With DFT-r2SCAN, we obtain for Ti on an Al site at the Σ3 (112)[1-10] symmetric tilt grain boundary of L1_2-ordered Al3Sc (replacing aluminum 0.6 Å from the grain-boundary plane, one solute atom for every 1.64 nm²) (remark: not checked against measurements) a segregation energy from a substitutional site in bulk Al3Sc (negative if bound) of -0.25 eV.